{"formula": "Ge", "sg": "No. 227", "case": "ordered alloy with Bi on 1 of 16 Ge sites, electrically neutral F-43m cell of Ge15Bi, tensile test along [111], fully relaxed apart from the imposed strain", "xc": "r2SCAN", "remark": "the structure may change to another form before the highest stress", "min. Ge-Ge distance at max. stress (neighbors defined at zero strain) [Å]": 2.48, "maximum Ge-Ge distance at maximum stress among pairs that are neighbors at zero strain [Å]": 3.04, "smallest germanium–bismuth separation at maximum stress between atoms that were neighbours at zero strain [Å]": 2.75, "max. Ge-Bi interatomic distance at max. stress (zero-strain neighbor list) [Å]": 3.09}